Computed values

The reaction [C2H2N3]* + Ru(tmm)(CO)3 → [C2H2N3]Ru(tmm)(CO)2* + CO (Ru(tmm)(CO)3 = tricarbonyl(trimethylenemethane)ruthenium) at a full inhibitor layer of 1,2,4-triazole (bound by triazole + OH* → C2H2N3* + H2O; 3.4 per nm²) on amorphous SiO2 with 4.1 OH per nm² (1.45 nm² cell, gas at 10 Pa) was studied in transition-state theory on ωB97M-V//r2SCAN+rVV10 (remark: not checked against measurements; an unconfirmed saddle; one patch of a glass that a learned potential made; the slab has a lower form; with estimated vibrations), where its lg(r_net / s⁻¹) per site, competing pathways excluded, T = 150 °C equals -15.9, its lg(r_net / s⁻¹) per site, competing pathways excluded, T = 250 °C equals -13.2 and its lg(r_net / s⁻¹) per site, competing pathways excluded, T = 350 °C equals -11.4.
The reaction N-H* + RuO4 → N-RuO3(OH)* on amorphous Si3N4 with 4.3 F and 4.3 NH per nm² (1.16 nm² cell, gas at 10 Pa) was studied in transition-state theory on HSE06-D3(BJ)//r2SCAN+rVV10 (remark: r2SCAN+rVV10 missed its lab check on sticking probabilities; a lower path may exist; a structure isn't fully relaxed; its edge-sharing tetrahedra may be unusually reactive; one patch of a glass that a learned potential made; the product can fall back, so it assumes a further step that takes 1 s; the slab has a lower form; with estimated vibrations), where its lg(r_net / s⁻¹) per site, competing pathways excluded, T = 150 °C equals -22.8, its lg(r_net / s⁻¹) per site, competing pathways excluded, T = 250 °C equals -21.0, its lg(r_net / s⁻¹) per site, competing pathways excluded, T = 350 °C equals -19.7 and its lg(r_net / s⁻¹) per site, competing pathways excluded, T = 450 °C equals -18.8.
Within transition-state theory on r2SCAN+rVV10, the reaction PhSH → SPh* + H* (by S-H scission; PhSH = benzenethiol) on bare Ru(0001) surface (A = 1.01 nm², P = 10 Pa) (remark: this method missed its lab check on sticking probabilities; the saddle may be that of another motion) is found to have a lg(r_net / s⁻¹) per site, competing pathways excluded, T = 150 °C of 4.4, a lg(r_net / s⁻¹) per site, competing pathways excluded, T = 250 °C of 4.3, a lg(r_net / s⁻¹) per site, competing pathways excluded, T = 350 °C of 4.3 and a lg(r_net / s⁻¹) per site, competing pathways excluded, T = 450 °C of 4.3.
Within transition-state theory on rev-vdW-DF2//r2SCAN+rVV10, the reaction [S]* + Hf(NMe2)4 → NMe2* + [S]Hf(NMe2)3* (Hf(NMe2)4 = tetrakis(dimethylamido)hafnium) at a full inhibitor layer of benzenethiol (bound by PhSH → C6H5* + S* + ½ H2; 2.0 per nm²) on bare W(110) surface (A = 1.48 nm², P = 10 Pa) (remark: not checked against measurements; an unconfirmed saddle; the product can fall back, so it assumes a further step that takes 1 s; with estimated vibrations) is found to have a lg(r_net / s⁻¹) per site, competing pathways excluded, T = 150 °C of -17.4, a lg(r_net / s⁻¹) per site, competing pathways excluded, T = 250 °C of -17.0 and a lg(r_net / s⁻¹) per site, competing pathways excluded, T = 350 °C of -17.4.
The reaction O-[C4H12NSi]* + HfCp(NMe2)3 → O-Hf(C5H5)(NMe2)2* + [C4H12NSi]NMe2 (HfCp(NMe2)3 = (cyclopentadienyl)tris(dimethylamido)hafnium) at a full inhibitor layer of bis(dimethylamino)dimethylsilane (bound by SiMe2(NMe2)2 + H* → SiC4H12N* + C2H7N; 1.7 per nm²), less one molecule per cell, on amorphous HfO₂ with 6.7 OH/nm² (A = 1.19 nm², P = 10 Pa) was studied in transition-state theory on optB88-vdW//r2SCAN+rVV10 (remark: not checked against measurements; from a constrained structure, not a true saddle; one patch of a glass that a learned potential made; with estimated vibrations), where its lg(r_net / s⁻¹) per site, competing pathways excluded, T = 150 °C equals -17.5, its lg(r_net / s⁻¹) per site, competing pathways excluded, T = 250 °C equals -12.8 and its lg(r_net / s⁻¹) per site, competing pathways excluded, T = 350 °C equals -11.4.